DFT results

At the r2SCAN+rVV10 level, tetragonal (P42/nmc) Hf0.5Zr0.5O2 co-doped with 3.12 at.% La and 3.12 at.% P (cation basis) (unstressed, disorder represented by a single Hf15Zr15LaPO64 quasirandom cell) shows a V per cation of 33.65 Å3.